We ran LDA on a neutral V_Ag center (next to 6 Ag and 6 Al) in Ag₅Al₇ [#10] (periodic cell with 24 atoms) and found that its average DOS within approximately ±0.4 eV of the Fermi level is 0.355 states/eV per atom.
When a neutral F interstitial in 2H-AgNiO2 [P63/mmc] (32-atom cell) is calculated with PBEsol, the average DOS within approximately ±0.4 eV of the Fermi level is 0.426 states/eV per atom, the near-EF spin polarization is 29.60 %, the cell spin magnetic moment is 5.652 μB and the highest spin magnetic moment among all atomic sites is 1.014 μB.
When a neutral Au vacancy (site 1 of 2) in ZrAu3 [Pmmn] (32-atom cell) is calculated with r²SCAN, the average DOS within approximately ±0.4 eV of the Fermi level is 0.450 states/eV per atom.
We ran r²SCAN on a Br_Se center (next to 3 Ta) in a sheet of CSe₂TaV (x_Br = 5.56%) and found that its average DOS within approximately ±0.4 eV of the Fermi level is 0.310 states/eV per atom.
We ran revTPSS on BaGe₃Mg₄ [#123] and found that its average DOS within approximately ±0.4 eV of the Fermi level is 0.188 states/eV per atom.
We ran optB88-vdW on a neutral V_Ta center in C₄Hf₂NbTa [#166] (periodic cell with 32 atoms) (remark: doubtful: the average over energy may be far from the value at the Fermi level itself, and can even change the other way) and found that its average DOS within approximately ±0.4 eV of the Fermi level is 0.305 states/eV per atom.
When N₃P₅Sn₄ [#146] is calculated with SG4, the average DOS within approximately ±0.4 eV of the Fermi level is 0.250 states/eV per atom.
When a Ti_Ga center in L12 Fe₃Ga (x_Ti = 25%) is calculated with PBEsol (remark: doubtful), the average DOS within approximately ±0.4 eV of the Fermi level is 0.893 states/eV per atom, the near-EF spin polarization is -29.25 %, the cell spin magnetic moment is 25.47 μB and the highest spin magnetic moment among all atomic sites is 2.231 μB.